BEEF-vdW run on HfTiNbMn3 [I4/mmm] (remark: doubtful) finished: mixing enthalpy with respect to P4/mmm Ti₂NbMn₃ and P4/mmm Hf₂NbMn₃ = 11.82 meV/atom